Simulation summary

α-TiCl3 (space group R-3), sheet, 2 layers; rev-vdW-DF2; mean distance to the nearest neighbour 2.413 Å; height between the outermost atoms 8.692 Å; mean spacing of the layers 5.873 Å
Co (space group Fd-3m), (111) surface plane, film thickness 5.6 Å; DFT-PBE; mean distance to the nearest neighbour 2.351 Å; distance between the film's outermost nuclei 3.691 Å; shortest distance between two atoms 2.257 Å
WRuO4 (space group Cmmm), (100) surface plane, film thickness 6.8 Å; DFT-PBEsol; mean distance to the nearest neighbour 1.894 Å; distance between the film's outermost nuclei 6.680 Å; shortest distance between two atoms 1.792 Å
SiGeN2O (space group P2_1), (100) surface plane, film thickness 9.5 Å; DFT (LDA); mean distance to the nearest neighbour 1.669 Å; distance between the film's outermost nuclei 7.982 Å; shortest distance between two atoms 1.593 Å
MnP-type WP (space group Pnma), (100) surface, 8.5 Å film; DFT-PBEsol; mean distance to the nearest neighbour 2.435 Å; distance between the film's outermost nuclei 7.415 Å; shortest distance between two atoms 2.403 Å
ordered InP0.6As0.4 (space group I-4m2), (100) surface plane, film thickness 4.3 Å; DFT-PBE; mean distance to the nearest neighbour 2.548 Å; distance between the film's outermost nuclei 3.102 Å; shortest distance between two atoms 2.505 Å
Sn3S2Te3Se, 2D sheet; DFT-PBEsol; mean distance to the nearest neighbour 2.709 Å; height between the outermost atoms 3.605 Å; lattice constant a 6.727 Å; lattice constant b 11.64 Å; mean distance from Se to its 3 nearest neighbours 2.702 Å; mean distance from Te to its 3 nearest neighbours 2.907 Å
ordered Ca2Si0.5Ge0.5 (space group P4/mmm), (101) surface plane, film thickness 12.3 Å; DFT-PBEsol; mean distance to the nearest neighbour 3.072 Å; distance between the film's outermost nuclei 10.24 Å; shortest distance between two atoms 3.058 Å